Computed values

crystal & symmetry & theory & result \\
\hline
LiYRhAs (lithium yttrium rhodium arsenide) & F-43m & PET-MAD-S 1.6 (machine-learned potential) & shear modulus (VRH average) 20.33 GPa; polycrystalline Young's modulus (Hill) 57.19 GPa; single-crystal elastic constant C11 113.0 GPa; single-crystal elastic constant C12 96.97 GPa; single-crystal elastic constant C44 37.13 GPa; VRH Poisson's ratio 0.407 \\
BaAu$_{3}$Si (barium gold silicide) & I4mm & DFT-HSE06 & electronic DOS in a window of about ±0.2 eV centered on the Fermi energy 0.348 states/eV per atom \\